Calculated properties

compound & system & method & remark & result \\
\hline
amorphous In-Zn oxide (In:Zn = 5:1) & In atom (bonded to 6 O; 3.35 Å from the defect) at an O vacancy with one H 4.1 Å away (charge +1; as H on metal; the missing O was bonded to 4 In; the metals nearest to the vacant site are In at 2.2 Å, In at 2.3 Å, In at 2.5 Å, In at 2.7 Å and Zn at 2.9 Å) & LAK on r2SCAN geometries & such values missed their lab check, which had only other elements; a learned potential made the glass & quadrupole coupling constant C_Q of ¹¹⁵In 173 MHz \\
amorphous In-Zn mixed oxide with a molar In-to-Zn ratio of 2:1 & In atom (bonded to 5 O at 2.07 to 2.23 Å) (the lower in coupling of 2 such), defect-free, quenched sample 5 & HSE06 on r2SCAN geometries & such values missed their lab check, which had only other elements; a learned potential made the glass & quadrupole coupling constant C_Q of ¹¹⁵In -264 MHz \\
amorphous In-Ga mixed oxide with a molar In-to-Ga ratio of 3:1 & In atom (bonded to 6 O; 3.93 Å from the defect) at an O vacancy (charge +2; the missing O was bonded to 3 In and 1 Ga; nearest metals In at 2.0 Å, In at 2.0 Å, Ga at 2.2 Å, In at 2.6 Å and Ga at 3.7 Å) & r2SCAN & such values missed their lab check, which had only other elements; a learned potential made the glass & quadrupole coupling constant C_Q of ¹¹⁵In 136 MHz; quadrupole asymmetry parameter η 0.41 \\
amorphous In-Ga mixed oxide with a molar In-to-Ga ratio of 2:1 & In atom (bonded to 6 O; to 7 O without the defect; 2.50 Å from the defect) at interstitial H (charge -1; as a hydroxyl; nearest metals In at 2.4 Å, In at 2.5 Å, In at 2.5 Å, In at 2.6 Å and Ga at 3.0 Å) & HSE06 on r2SCAN geometries & such values missed their lab check, which had only other elements; a learned potential made the glass; metals trap two of the electrons, and in HSE06 such forms are almost never as stable as charge +1; includes a lasting rearrangement of the glass & quadrupole coupling constant C_Q of ¹¹⁵In 171 MHz \\
amorphous form of In₂O₃ & In atom (bonded to 6 O; 3.15 Å from the defect) at interstitial H (charge +1; as a hydroxyl; nearest metals In at 2.5 Å, In at 2.6 Å, In at 2.7 Å, In at 2.8 Å and In at 2.9 Å) & HSE06 on r2SCAN geometries & such values missed their lab check, which had only other elements; a learned potential made the glass & quadrupole coupling constant C_Q of ¹¹⁵In 277 MHz \\
amorphous InGaZnO_x (In/Ga/Zn molar ratio 10/1/1) & In atom (bonded to 5 O and 1 H; to 5 O without the defect; 1.97 Å from the defect) at interstitial H (charge -1; as H on metal; nearest metals In at 1.9 Å, In at 2.0 Å, Zn at 2.5 Å, In at 3.0 Å and In at 3.6 Å) & LAK on r2SCAN geometries & such values missed their lab check, which had only other elements; a learned potential made the glass; usually not the lowest form at this charge & quadrupole coupling constant C_Q of ¹¹⁵In 194 MHz \\
amorphous InGaZnO_x (In/Ga/Zn molar ratio 3/2/1) & In atom (with a share of the trapped electrons; neighbours O at 2.17, 2.24, 2.26, 2.27 and 2.31 Å; nearest metal In at 3.09 Å; 1.74 Å from the defect) at an O vacancy (charge 0; the missing O was bonded to 2 In and 1 Ga; nearest metals In at 1.7 Å, In at 1.9 Å, Ga at 2.6 Å, Ga at 3.1 Å and Ga at 3.4 Å) & LAK on r2SCAN geometries & such values missed their lab check, which had only other elements; a learned potential made the glass & quadrupole coupling constant C_Q of ¹¹⁵In 191 MHz; quadrupole asymmetry parameter η 0.31 \\
amorphous In-Ga-Zn oxide (In:Ga:Zn = 3:1:1) & In atom (bonded to 5 O; to 6 O without the defect; 3.31 Å from the defect) at an O vacancy holding two H (charge +2; as one H on metal and a hydroxyl; the missing O was bonded to 4 In; nearest metals In at 2.1 Å, In at 2.5 Å, In at 2.6 Å, In at 3.1 Å and In at 3.7 Å) & LAK on r2SCAN geometries & such values missed their lab check, which had only other elements; a learned potential made the glass & quadrupole coupling constant C_Q of ¹¹⁵In 207 MHz \\